Computed values

- wurtzite BeO, Ti interstitial defect (Ti_i): DD-RSH-CAM r_min(Ti–O), charge state q = +4 1.81 Å, r_min(Ti–Be), charge state q = -3 1.98 Å, r_min(Ti–Be), charge state q = -4 1.95 Å